Compound, Symmetry, System, Functional, Remark, Result
LaRuRhAs2, I-4m2, "V_Rh×, 25-site supercell", HSE06, -, density of states within about 0.4 eV of the Fermi level 0.366 states/eV per atom
Mo2Si3C5, Imm2, "(010) surface plane, film 22.9 angstroms in thickness", HSE06, -, density of states within about 0.2 eV of the Fermi level 0.229 states/eV per atom
K2SiP2, Ibam, -, r²SCAN, -, volume 27.1 Å³/atom
RbGaPH, P3m1, "(11-20) surface plane, film 5.9 angstroms in thickness", PBEsol, -, electron affinity 2.40 eV
AuSnSb2, Cmmm, "(100) surface, 8.8 Å film", WC, doubtful, density of states within about 0.2 eV of the Fermi level 0.782 states/eV per atom
MgScNi, P-62m, -, r²SCAN, -, lattice constant a 7.021 Å; lattice constant c 3.691 Å; density 4.045 g/cm³; mean distance to the nearest neighbour 2.666 Å; shortest distance between two atoms 2.551 Å
SrRhGe3, I4mm, "(100) surface, 4.4 Å film", PBEsol, -, density of states within about 0.2 eV of the Fermi level 0.700 states/eV per atom
BaScCuSe3, P21/m, "(010) surface, 8.0 Å film", HSE06, -, calculated smallest direct gap 2.621 eV
Ti2Ge, P-62m, "(10-10) surface plane, film 6.0 angstroms in thickness", HSE06, -, work function 4.03 eV
VCo3, -, "thin (0001)-oriented layer, about 14 Å thick, with ruthenium in place of the outermost cobalt", r²SCAN, -, work function 5.29 eV
GaAl3B4CN7, P1, pair arrangement: intermediate, LDA, "doubtful: the cells may differ in a second way, such as a distortion that only some of them made, so their differences needn't come from the stated change", calculated widest gap near the Fermi level 1.831 eV; calculated gap between filled and empty levels 1.831 eV
Ga3AlN2As2, Cm, "(010) surface, 8.9 Å film", LDA, doubtful: it includes the strain energy of another functional's geometry, surface energy 0.18 J/m2
silicon(IV) sulfide, P21/c, "Sb_Si, 1 of 12 replaced", rVV10, -, substitution energy 2.44 eV
HgZn2S2Se, R3m, "neutral Zn-on-Hg antisite, 24-atom cell, from the pure elements", MACE-MPA-0 (machine-learned potential), -, formation energy -1.25 eV
WRu3Si2, P4/mmm, "Ge_Si, with 5.56% germanium", EV93, doubtful, density of states within about 0.4 eV of the Fermi level 0.428 states/eV per atom
La3Ag3Zn8, C2/m, "Zn_La× (site 1 of 2), vs. pure elements, 28 atoms/cell", MACE-MPA-0 (machine-learned potential), -, formation energy 1.95 eV
Sr2CaCu3O6, C2/m, -, r²SCAN, -, bulk modulus 127 GPa
MnFe2Al, I4/mmm, "Sn substituting for Mn, 1 in 8", PBEsol+DMFT, -, largest lasting moment of a d shell in the paramagnet 2.396 μB; largest instantaneous moment of a d shell 2.839 μB
Rb3TaS2Se2, Fmm2, "Xe_i×, vs. pure elements, 32 atoms/cell", r²SCAN, -, formation energy 1.90 eV
Y2AgGe2, P4/mbm, "N_i×, vs. pure elements, 30 atoms/cell", HSE06, doubtful: it includes the strain energy of another functional's geometry, formation energy -0.86 eV
TiMnCoGe, F-43m, "Mn_Ge×, 32-site supercell", r²SCAN, -, mean outward shift of the defect site's first shell of neighbours -0.019 Å; largest shift of a host atom 0.040 Å
Sr2IrCoSi2, P-4m2, "Pt_Ir, 1 of 4 replaced", MS1, doubtful: it includes the strain energy of another functional's geometry, substitution energy -0.33 eV
Mo3Co2NiSi3, P3m1, -, PBEsol, without LO-TO splitting, highest zone-center phonon frequency 368 cm-1
discandium trisulfide, C2/c, "Te_S (site 1 of 2), 1 of 30 replaced", HSE06, -, lattice constant a 6.554 Å; lattice constant b 10.99 Å; lattice constant c 6.393 Å; mean distance from the doped site to its 4 nearest neighbours 2.785 Å; change in volume per atom 1.756 %